monoclinic La2Hf2O7 (space group P2_1, No. 4), lattice fixed to that of La2Ti2O7
functional: DFT (PBEsol)
lowest optical-branch frequency at the BZ center (negative for an imaginary mode): 35.14 cm⁻¹
relative permittivity ε_r (electronic contribution, averaged over directions): 4.903
directionally averaged long-wavelength refractive index: 2.214

rhombohedral RbYIn2I6 (space group R3, No. 146)
functional: SevenNet-l3i5 (machine-learned potential)
remark: doubtful: it relaxed to a cell whose proportions differ from the given one's by over 8%
lowest optical-branch frequency at the BZ center (negative for an imaginary mode): 18.29 cm⁻¹

Cu2CdPbTe4 (space group I-42m)
functional: PET-OMat-S (machine-learned potential)
lowest optical-branch frequency at the BZ center (negative for an imaginary mode): 40.14 cm⁻¹

orthorhombic MgAl2Te4 (space group Ama2, No. 40)
functional: MACE-MPA-0 (machine-learned potential)
lowest optical-branch frequency at the BZ center (negative for an imaginary mode): 36.77 cm⁻¹

orthorhombic Li2GeSe3 (space group Imm2, No. 44)
functional: PET-OMat-S (machine-learned potential)
lowest optical-branch frequency at the BZ center (negative for an imaginary mode): 51.14 cm⁻¹

cubic KVN2 (space group Fd-3m, No. 227)
functional: DFT (PBEsol)
lowest optical-branch frequency at the BZ center (negative for an imaginary mode): -152.4 cm⁻¹
double refraction (n_e − n_o): 0.000

rhombohedral Lu2SiSe (space group R-3m, No. 166)
functional: hybrid DFT (HSE06)
lowest optical-branch frequency at the BZ center (negative for an imaginary mode): 93.46 cm⁻¹

SrY2F8 (space group P4/mmm)
functional: vdW-DF-C09
lowest optical-branch frequency at the BZ center (negative for an imaginary mode): 60.15 cm⁻¹

tetragonal CBrN (space group I4mm, No. 107)
functional: rVV10
lowest optical-branch frequency at the BZ center (negative for an imaginary mode): 134.8 cm⁻¹

rhombohedral Cd7S2Se2Te3 (space group R3m, No. 160)
functional: Stillinger-Weber (force field)
lowest optical-branch frequency at the BZ center (negative for an imaginary mode): 26.20 cm⁻¹

tetragonal InAuSn (space group I4/mmm, No. 139)
functional: MACE-MPA-0 (machine-learned potential)
lowest optical-branch frequency at the BZ center (negative for an imaginary mode): 21.35 cm⁻¹

tetragonal Y4LuSb5 (space group I4/m, No. 87)
functional: MACE-MPA-0 (machine-learned potential)
lowest optical-branch frequency at the BZ center (negative for an imaginary mode): 54.19 cm⁻¹

triclinic C34H20F4O2 (space group P-1, No. 2), pressure: 1.5 GPa
functional: rVV10
lowest optical-branch frequency at the BZ center (negative for an imaginary mode): 62.20 cm⁻¹

rhombohedral Ca3SeO6 (space group R-3, No. 148)
functional: SevenNet-l3i5 (machine-learned potential)
lowest optical-branch frequency at the BZ center (negative for an imaginary mode): 137.9 cm⁻¹

tetragonal ScIrRu2 (space group P4/mmm, No. 123)
functional: DFT (PBEsol)
lowest optical-branch frequency at the BZ center (negative for an imaginary mode): 107.6 cm⁻¹

rhombohedral ScInS2 (space group R-3m, No. 166)
functional: DFT (PBEsol)
lowest optical-branch frequency at the BZ center (negative for an imaginary mode): 57.53 cm⁻¹